Simulation summary

DFT-r2SCAN predicts that orthorhombic Ag$_2$BiSb in No. 28 (2 + 2 superlattice) has a mean interatomic distance between antimony and its 12 nearest neighbouring atoms of 3.415 Å.